Formula & System & Theory & Remark & Result \\
\hline
β-trisilicon tetranitride & O$_{\mathrm{N}}$-P$_{\mathrm{Si}}$ pair, defect charge -1, S = 1/2, N position (3 × Si, d$_{avg}$ = 1.73 Å), ~C1 point symmetry & DD-PBE0 on HSE06 geometries & this charge is never the stable one & total spin-up minus spin-down population of the N atoms 0.32 electrons; total spin-up minus spin-down population of the O atoms 0.00 electrons; total spin-up minus spin-down population of the P atoms 0.58 electrons; total spin-up minus spin-down population of the Si atoms 0.11 electrons \\
sinoite (disilicon dinitride oxide) & Sb$_{\mathrm{Si}}$, defect charge 0, electron spin 1/2, point symmetry ~C1 & PBEsol on HSE06 geometries & - & total spin-up minus spin-down population of the N atoms 0.37 electrons; total spin-up minus spin-down population of the O atoms 0.24 electrons; total spin-up minus spin-down population of the Sb atoms 0.35 electrons; total spin-up minus spin-down population of the Si atoms 0.04 electrons \\
low quartz (silicon(IV) oxide) & N$_{\mathrm{O}}$-N$_{\mathrm{O}}$ pair, defect charge -1, electron spin 1/2, point symmetry ~C1 & PBEsol on HSE06 geometries & HSE06, which gave the structure, may spread the hole too far & total spin-up minus spin-down population of the N atoms 0.90 electrons; total spin-up minus spin-down population of the O atoms 0.07 electrons; total spin-up minus spin-down population of the Si atoms 0.03 electrons \\